DFT results

* Pd_Cu substitutional defect in amorphous Cu50Ta50, mean value over the sites sampled: DFT-r2SCAN (remark: this method missed its lab check; a learned potential made the glass; only 2 sites gave a value; sites were chosen for an easy hop of the host's atom) Ea(vacancy hop) − Ea(Cu self-hop), from barrier difference minus vacancy binding -0.12 eV